Calculated properties

crystal	space group	system	functional	result
GaAl3N3P	Cm	(010) biaxial strain, ε = +3%	PBEsol	density of electronic states g(E) within roughly 0.2 eV on either side of the Fermi level 0.085 states/eV per atom; E_strained − E_unstrained 17.68 meV/atom; avg. in-plane stress (+ = tension) 6.962 GPa
Ag5Al	P4/mmm	pressure: 1.5 GPa	AM05	density of electronic states g(E) within roughly 0.2 eV on either side of the Fermi level 0.283 states/eV per atom